Cr2Tl in I4/mmm by PBEsol -> density of states within about 0.2 eV of the Fermi energy 0.929 states/eV per atom, Fermi-surface average of vF 2.953 10⁵ m/s, polycrystalline shear modulus in the Voigt-Reuss-Hill approximation 70.54 GPa, E_VRH 185.7 GPa, elastic tensor component C11 292.4 GPa, elastic tensor component C12 104.1 GPa
HfMoPt4 in Pmmm by HISS -> density of states within about 0.2 eV of the Fermi energy 0.367 states/eV per atom
Ti2CdC MAX phase by rSCAN -> density of states within about 0.2 eV of the Fermi energy 0.537 states/eV per atom
Sn2Pb2CGe3 in Pmm2 by HSE06 -> density of states within about 0.2 eV of the Fermi energy 0.118 states/eV per atom